First-principles data

With r²SCAN, we obtain for monoclinic As2 Br1 O10 Y5 (C2/m, monoclinic) (remark: has imaginary modes; without LO-TO splitting) a highest zone-center phonon of 771 cm-1.
Calculations on CaTi(SO4)3 (R3c) with r²SCAN yield an electronic permittivity of 2.95, an ionic permittivity of 9.72, a refractive index of 1.72, a birefringence of 0.010, a reflectance below the gap of 0.070 and an electronic polarisability of 23.4 Å³ per formula unit.
Calculations on triclinic BaAg2ZnF8 (barium silver zinc fluoride) (P-1, triclinic) (at 300 K) with r²SCAN yield a lattice thermal conductivity of 1.9 W/(m K), an isotopically pure lattice thermal conductivity of 1.9 W/(m K), a lattice thermal conductivity in 100 nm grains of 1.6 W/(m K), a lattice thermal diffusivity of 0.77 mm²/s, an isochoric heat capacity of 2.43 MJ/(m³ K) and a heat capacity weighted anharmonic linewidth percent of frequency of 5.9.
Calculations on NdS2 (P21/c) with r²SCAN yield an electronic permittivity of 8.14, an ionic permittivity of 10.7, a refractive index of 2.85, a birefringence of 0.364, a reflectance below the gap of 0.231 and an electronic polarisability of 11.2 Å³ per formula unit.
With r²SCAN+U, we obtain for monoclinic O8 P2 Sc1 V1 (C2/m, monoclinic) (at 300 K) a lattice thermal conductivity of 12 W/(m K), an isotopically pure lattice thermal conductivity of 12 W/(m K), a lattice thermal conductivity in 100 nm grains of 8.1 W/(m K), a lattice thermal diffusivity of 5.2 mm²/s, an isochoric heat capacity of 2.37 MJ/(m³ K) and a heat capacity weighted anharmonic linewidth percent of frequency of 1.3.
Calculations on rhombohedral O12 Te1 Tl6 (R-3, rhombohedral) (at 600 K) with r²SCAN yield a lattice thermal conductivity of 1.7 W/(m K), an isotopically pure lattice thermal conductivity of 1.7 W/(m K), a lattice thermal conductivity in 100 nm grains of 1.4 W/(m K), a lattice thermal diffusivity of 0.58 mm²/s, an isochoric heat capacity of 2.87 MJ/(m³ K) and a heat capacity weighted anharmonic linewidth percent of frequency of 7.8.
Calculations on triclinic sodium orthogermanate (P-1, triclinic) with r²SCAN yield a strongest infrared line of 672 cm-1, a strongest infrared line's intensity of 461 km/mol, a total infrared intensity of 2968 km/mol and a highest polar longitudinal frequency of 788 cm-1.
With HSE06 with spin–orbit coupling, we obtain for p-type transport in orthorhombic indium vanadate (Cmcm, orthorhombic) a Seebeck coefficient at 900 K (doping 1e+18 per cm³) of 829 μV/K, a Seebeck coefficient at 900 K (doping 1e+19 per cm³) of 631 μV/K, a Seebeck coefficient at 900 K (doping 1e+20 per cm³) of 434 μV/K and a Seebeck coefficient at 900 K (doping 1e+21 per cm³) of 248 μV/K.
Calculations on p-type transport in tetragonal Ba8ZrTi7O24 (barium zirconium titanium oxide) (I4mm, tetragonal) with r²SCAN with spin–orbit coupling yield a Seebeck coefficient at 300 K (doping 1e+18 per cm³) of 641 μV/K, a Seebeck coefficient at 300 K (doping 1e+19 per cm³) of 443 μV/K, a Seebeck coefficient at 300 K (doping 1e+20 per cm³) of 249 μV/K and a Seebeck coefficient at 300 K (doping 1e+21 per cm³) of 81 μV/K.
With r²SCAN+U, we obtain for monoclinic Cs3Co2F9 (cesium cobalt fluoride) (C2/c, monoclinic) a mean on site force constant (Cs) of 36 N/m, a mean on site force constant (Co) of 341 N/m and a mean on site force constant (F) of 100 N/m.
Calculations on sulvanite (Cu3VS4) with r²SCAN yield a mean on site force constant (Cu) of 96 N/m, a mean on site force constant (V) of 374 N/m and a mean on site force constant (S) of 172 N/m.
With r²SCAN, we obtain for wurtzstannite copper zinc germanium sulfide a static dielectric constant of 9.8.